First-principles data

## CO-precovered Ru(10-15) (8.9 CO per nm²) with adsorbed CHOH, slab area 1.35 × 10⁻¹⁴ cm² per cell
rev-vdW-DF2 results
remark: this method missed its lab check on clean surfaces; the search may have missed a lower arrangement of the layer
energy of formation from CH₄(g), H₂O(g) and H₂(g): 1.27 eV
coverage-induced change in adsorption energy from the clean surface (positive if weaker): 0.42 eV

## InGaZnO₄ in a low-density amorphous state at 5.53 g/cm³, Ga atom (bonded to 4 O; 2.26 Å from the defect) at interstitial H (charge +1; as a hydroxyl; nearest metals Ga at 2.3 Å, Zn at 2.3 Å, Zn at 2.7 Å, Ga at 2.8 Å and In at 3.0 Å)
LAK on r²SCAN geometries results
remark: such values missed their lab check; a learned potential made the glass
⁷¹Ga quadrupole coupling constant (C_Q): 21.2 MHz

## additional C atom in a-Ta₄N₅, one simulation cell, preferred (lowest-energy) site, with Ta at 2.11, 2.19, 2.19, 2.27, 2.27 Å
r²SCAN results
remark: a most stable site has a host atom moved to another place, and a lower one may have been missed; a learned potential made the glass
C net atomic charge (Bader partitioning): -1.77 e
estimated carbon partial volume v_C: 9.5 Å³
greatest distance moved by a host atom (one of the nitrogen atoms): 2.91 angstrom

## Ge(100)-(2×1):H with one H per dimer atom, etch step (*Ge)2(*GeH)Ge(OH) + H2O(g) → (*Ge)(*GeH)Ge(OH)2 + *GeH (H2O breaking the Ge-Ge back bond), simulation box with 1.28 nm² in-plane area
rev-vdW-DF2//r²SCAN+rVV10 results
remark: not checked against measurements
adsorption energy ΔE_ads of the unreacted species (more negative = more strongly bound): -0.47 eV
relative energy of the product (separated reactants = 0): 0.47 eV

## gaseous Ir(EtCp)(cod), name: (1,5-cyclooctadiene)(ethylcyclopentadienyl)iridium
G0W0@ωB97X-D3(BJ)//ωB97X-D3(BJ) results
remark: not checked against measurements
ionization energy of occupied level 19, counted from the highest, degenerate levels grouped: 16.8 eV
ionization energy of occupied level 20, counted from the highest, degenerate levels grouped: 17.7 eV
ionization energy of occupied level 21, counted from the highest, degenerate levels grouped: 17.8 eV
ionization energy of occupied level 22, counted from the highest, degenerate levels grouped: 18.1 eV
ionization energy of occupied level 23, counted from the highest, degenerate levels grouped: 19.0 eV
ionization energy of occupied level 24, counted from the highest, degenerate levels grouped: 20.4 eV

## 2H-MoSe₂, point defect Pd_Mo
G0W0@r²SCAN + r²SCAN+rVV10 relaxation energies results
remark: less sure for a partly filled d or f shell; not converged with the cell's size; not checked against measurements
trap level Et − Ev (1-/0): 0.62 eV

## AlN (space group P63mc), O on N's site at the perfect basal screw dislocation, Burgers vector 1/3⟨11-20⟩, line along ⟨11-20⟩, core structure: shuffle set, in the middle of a six-membered ring, one defect per 12.4 Å of line
r²SCAN results
remark: this method missed its lab check in Si
binding energy to the dislocation (positive = attractive) at a Fermi level 0.28 eV above the VBM: 0.60 eV
binding energy to the dislocation (positive = attractive) at a Fermi level 4.6 eV above the VBM: 2.80 eV

## hexagonal La₂O₃ (space group P-3m1), (Al_La–N_O) defect complex, charge +2, spin 1/2, on the O site with 4 La at a mean 2.39 Å, about C1 symmetry, nucleus: La with 7 O at 2.33 to 2.82 Å and 1 N at 2.88 Å, 2.88 Å from the atom with the most spin
r²SCAN on HSE06 geometries results
remark: the isotropic part lacks core polarization
isotropic HFCC for lanthanum-139: -14.2 MHz
axial component T of the ¹³⁹La A-tensor (A∥ = a_iso + 2T): 4.28 MHz

## wurtzite GaN (space group P63mc), Mn on Ga's site next to interstitial H, net spin 3 μB at charge +2 and 4 μB at charge +1
HISS results
remark: the pair isn't bound at some charges; such values missed their lab check
relaxation energy in charge state +2, from the equilibrium geometry of charge state +1: 0.66 eV
electron–phonon coupling strength (Huang–Rhys factor) in charge state +2, from the geometry of charge state +1: 15
effective harmonic phonon energy of the q = +2 potential energy curve in the +2/+1 configuration coordinate diagram: 39 meV
relaxation energy in charge state +1, from the equilibrium geometry of charge state +2: 0.84 eV
electron–phonon coupling strength (Huang–Rhys factor) in charge state +1, from the geometry of charge state +2: 18
effective harmonic phonon energy of the q = +1 potential energy curve in the +2/+1 configuration coordinate diagram: 42 meV

## a-Ga₂O₃, Ga atom (neighbours O at 1.87, 1.88, 2.00 and 2.08 Å; H at 1.77 Å; nearest metal Ga at 2.87 Å; 1.77 Å from the defect) at an O vacancy holding two H (charge +2; as one H on metal and a hydroxyl; the missing O was bonded to 3 Ga; nearest metals Ga at 1.8 Å, Ga at 1.8 Å, Ga at 2.3 Å, Ga at 2.9 Å and Ga at 3.3 Å)
LAK ΔSCF on r²SCAN geometries results
remark: not checked against measurements; a learned potential made the glass; without the cell's charged background, about 0.2 eV higher per unit of positive charge
Ga 2p chemical shift in binding energy, referenced to the average of all Ga sites in the defect-free film: 0.65 eV

## Ru(CO)₃ adsorbed on RuAl(110) exposing both Al and Ru atoms
optB88-vdW//rev-vdW-DF2 results
remark: the same calculation in rev-vdW-DF2 missed its lab check
E_form using solid Ru and CH₄, H₂O and H₂ gases as references: 3.27 eV

## Pd_4 cluster on the clean TaC(100) surface, lowest-energy isomer identified, without surface reaction
r²SCAN+rVV10 results
remark: this method missed its lab check
average adatom–adatom binding energy per atom of the cluster, isolated-adatom reference (positive = attractive): 0.50 eV
energy cost of splitting off one atom as an isolated adatom: 0.83 eV
binding energy per atom relative to free atoms (positive = bound): 4.12 eV
reaction energy for dissociation into adsorbed fragments of 2 and 2 atoms: 0.81 eV

## reaction Ta(NH3)Cp(CO)3* → Ta(NH3)Cp(CO)2* + CO* on N-terminated ε-TaN(10-11)
r²SCAN+rVV10//rev-vdW-DF2 results
remark: this method puts whole depositions too far uphill; a bond is so stretched that an adsorbate may be little more than its pieces; a pose with a barely broken bond is lower
energy change of the surface reaction, each species adsorbed on its own: -0.99 eV

## W2C (space group P-31m), dissolved K, rich limits set by the pure elements or spontaneous vacancies, ignoring other compounds
PBEsol on r²SCAN geometries results
remark: the same calculation in r2SCAN missed its lab check
equilibrium activation energy Q for diffusion via W vacancies in the W-rich limit, measured from its lowest-energy site: 4.72 eV
equilibrium activation energy Q for diffusion via W vacancies in the C-rich limit, measured from its lowest-energy site: 4.61 eV

## monoclinic HfO2 (space group P21/c), N on O's site next to Ta on Hf's site, charge +1, spin 1/2, on the O site with 3 Hf at a mean 2.08 Å, about C1 symmetry, nucleus: O with 3 Hf at 2.05 to 2.13 Å, 2.79 Å from the atom with the most spin
DD-PBE0 on HSE06 geometries results
remark: this charge is never the stable one
isotropic hyperfine parameter a for ¹⁷O: -6.26 MHz
¹⁷O dipolar hyperfine coupling T (A∥ = a_iso + 2T): -4.33 MHz
N↑ − N↓ in the atom's Voronoi cell: 0.025 electrons

## rock-salt MgO, (Al_Mg–Ti_Mg) defect complex, charge +1, spin 1, about C2v symmetry, nucleus: O with 5 Mg at 2.08 to 2.12 Å and 1 Ti at 2.14 Å, 2.14 Å from the atom with the most spin, mean of 2 alike
DD-PBE0 on HSE06 geometries results
remark: the sign means little, as η is near 1
¹⁷O quadrupole coupling constant: -0.53 MHz

## Ge4SeS3 (space group P-1), As on S's site, an ordered alloy, on the 2i site with 3 Ge neighbours at a mean 2.44 Å
HSE results
dNN(As–Se) at q = +1: 2.48 angstrom
As off-site displacement, q = +1: 0.62 angstrom
dNN(As–Ge) at q = 0: 2.48 angstrom
As off-site displacement, q = 0: 0.19 angstrom
dNN(As–Ge) at q = -1: 2.51 angstrom
As off-site displacement, q = -1: 0.21 angstrom

## [Fe(C₃H₄N₂)₃(H₂O)₃]³⁺ complex in water, octahedral, sextet, ligand bound by 3 ring N, protonated at ring N ×3; ligand, in any protonation state: imidazole
ωB97M-V/SMD//B3LYP-D4 with no outer waters results
IAO partial charge of Fe: 1.93 e
mean intrinsic atomic orbital charge per imidazole ligand: 0.22 e
mean IAO fragment charge per aquo ligand: 0.13 e
maximum hydrogen IAO charge: 0.447 e
integrated spin density on Fe: 4.36

## α-Al₂O₃, (Ga_Al–Oᵢ) defect complex, most stable geometry for each charge state
DD-r²SCAN results
remark: not checked against measurements
lowest principal value of the force dipole tensor at defect charge q = 0 (positive when it dilates the crystal): 13.7 eV
intermediate eigenvalue of the elastic dipole tensor in charge state 0 (positive for lattice expansion): 16.5 eV
elastic dipole tensor, max. principal value (q = 0, > 0 for expansion): 23.5 eV

## a-InGaO (In:Ga = 1:5), O atom (bonded to 1 In and 2 Ga; 2.91 Å from the defect) (the lower in coupling of 2 such) at an O vacancy (charge +2; the missing O was bonded to 1 In and 2 Ga; nearest metals In at 1.9 Å, Ga at 2.0 Å, Ga at 2.6 Å, Ga at 2.7 Å and In at 3.3 Å)
r²SCAN results
remark: such values missed their lab check; a learned potential made the glass; includes a lasting rearrangement of the glass; the sign means little, as η is near 1
¹⁷O QCC (C_Q): 3.90 MHz
ηQ: 0.99

## alpha-quartz GeO₂ (space group P3₁21), (Hf_Ge–V_O) defect complex, charge +2, atom: Hf with 6 O at 1.89 to 2.65 Å, part of the defect
HSE06 ΔSCF on r²SCAN geometries results
remark: such values missed their lab check, which had only other elements; the frozen core may make Hf's shifts 10 to 20% too large
Hf 4f core-level shift with respect to Hf_Ge in the 0 charge state: 1.42 eV

## peracetic acid oxidation of the Si-H bond of SiH(OH)₂-H in water, stepwise oxidation mechanism, 3 additional explicit waters, etchant concentration 1 mol/L
r²SCAN-D4/SMD//B3LYP-D4 results
remark: this method missed its lab check
Gibbs free energy of association of the separated reactants into the reactant complex at 25 °C: 11.1 kJ/mol
ΔG‡(TS1) relative to separated reactants (Si–O formation + 3 H transfers, 25 °C): 54.9 kJ/mol
Gibbs free energy at 25 °C of adduct intermediate Int1 referenced to the infinitely separated reactants: 31.8 kJ/mol
G(INT2, adduct) − G(separated reactants) at 25 °C: 49.5 kJ/mol
Gibbs energy of the third transition state relative to the separated reactants (H-O forms, Si-H breaks and O-O breaks, 25 °C): 46.6 kJ/mol
relative Gibbs energy of the post-reaction complex (25 °C, separated reactants as zero): -437.7 kJ/mol

## (111)-stacked superlattice of perovskite-structured CaTiO₃ and CaHfO₃, P21/c phase, 3/1 cation-layer periodicity, no external stress
r²SCAN+rVV10 results
remark: not checked against measurements
Ti effective coordination number: 6
maximum deviation of titanium from its ideal crystallographic position: 0.03 angstrom
average Hf–ligand bond length: 2.059 angstrom
min. Hf bond length: 2.056 angstrom
Hf effective coordination number: 6
maximum deviation of hafnium from its ideal crystallographic position: 0.00 angstrom

## W diffusion along the coincidence interface of Ru(0001) with Si-terminated 3C-SiC(111), matched at 4:3 surface cells, rotated by 30°, SiC strained by 1.4% and 1.4%
GGA-PBEsol results
remark: the same calculation in r2SCAN missed its lab check; an idealized interface
substitutional W energy relative to the most stable W site there: 0.00 eV
energy of the W_Ru–V_Ru pair relative to the most stable W state there: 2.18 eV